DFT results

DFT (PBEsol) gives In$_{2}$Ga$_{2}$AlAs$_{5}$ (indium gallium aluminum arsenide) in I$\bar{4}$m2 (-0.8% (001) biaxial strain) (remark: without LO-TO splitting) an ω$_{max}$(Γ) of 364 cm-1.
r2SCAN meta-GGA gives the Hf-Co-Zn compound HfCoZn in Cmcm (+0.75% uniaxial strain parallel to [100]) a lattice parameter a of 4.014 Å, a unit cell dimension b of 8.843 Å, a cell length c of 5.017 Å, a D$_{calc}$ of 11.29 g cm⁻³, an average nearest-neighbour interatomic distance of 2.557 Å and a minimum distance from Zn to its nearest neighbors of 2.508 Å.
AM05 predicts that BrCsF$_{2}$ in R$\bar{3}$m has a computed VBM–CBM gap of 3.15 eV.
r²SCAN+rVV10 gives AlSnTe$_{3}$ (aluminum tin telluride) in P$\bar{3}$1m (remark: doubtful) a m$_{e}$* of 0.11 m₀.